| formula | symmetry | system | theory | grain-interior phonon thermal conductivity parallel to a at 100 nm grain size [W/(m K)] | phonon thermal conductivity in the b direction inside one 100 nm grain [W/(m K)] | phonon thermal conductivity in the c direction inside one 100 nm grain [W/(m K)] |
|---|---|---|---|---|---|---|
| Ba1 Cu1 La1 S3 | Pnma | 600 K | r2SCAN+rVV10 | 0.76 | 1.2 | 0.64 |
| Co1 O24 P6 Ti4 | R-3 | 300 K | r2SCAN+U | 2.2 | 2.2 | 1.9 |
| Sr2NbN3 | C2/c | at 300 K | r2SCAN | 2.0 | 1.7 | 1.7 |
| Mg2InSbO6 | R3 | at 300 K | r2SCAN | 6.1 | 6.1 | 6.3 |
| Mn1 O8 S2 Sr1 | R-3 | 300 K | r2SCAN+U | 1.6 | 1.6 | 1.4 |
| Ir1 Ni1 O6 Sb1 | P42nm | 300 K | r2SCAN+U | 13 | 13 | 15 |
| Sr-åkermanite (Sr2MgSi2O7) | P-421m | at 600 K | r2SCAN | 1.8 | 1.8 | 1.1 |
| CrSe2 | R3m | at 600 K | r2SCAN+rVV10 | 12 | 12 | 0.65 |